Computed values

Crystal & Space group & Functional & Electronic DOS in a window of about ±0.2 eV centered on the Fermi energy [states/eV per atom] \\
\hline
ZrTiSi & I4/mmm & WC & 0.943 \\